Calculations on a single Cu adatom at an A step (with a square microfacet) of Ir(111) with GGA-PBEsol (remark: the same calculation in r2SCAN+rVV10 missed its lab check on metal adatoms) yield an adsorption energy at the step's foot, from the free atom (negative if bound) of -4.574 eV.
Calculations on a single Rh adatom at an Zn-substituted A-type step of Rh(111), with every second edge atom replaced by Zn with RPBE (remark: the same calculation in r2SCAN+rVV10 missed its lab check on metal adatoms; the added element's arrangement is assumed) yield an adsorption energy at the step's foot, from the free atom (negative if bound) of -4.644 eV.
Calculations on a single Cu adatom at a close-packed step on Cu(100) with Bi in every other edge site with RPBE (remark: the same calculation in r2SCAN+rVV10 missed its lab check on metal adatoms; the adatom is metastable, as it's lower once it enters or rearranges the surface; the added element's arrangement is assumed) yield an adsorption energy at the step's foot, from the free atom (negative if bound) of -2.739 eV.
Calculations on a single Ru adatom at an A step (with a square microfacet), with In in every third site of its edge, of Ru(0001) with r²SCAN+rVV10 (remark: this method missed its lab check on metal adatoms; the adatom is metastable, as it's lower once it enters or rearranges the surface; the slab's magnetism may be an artefact; the added element's arrangement is assumed) yield an adsorption energy at the step's foot, from the free atom (negative if bound) of -6.343 eV.
Calculations on a single Mo adatom at a close-packed step on Mo(110) with Sn in every other edge site with r²SCAN+rVV10 (remark: this method missed its lab check on metal adatoms; the adatom is metastable, as it's lower once it enters or rearranges the surface; the slab's magnetism may be an artefact; the added element's arrangement is assumed) yield an adsorption energy at the step's foot, from the free atom (negative if bound) of -5.276 eV.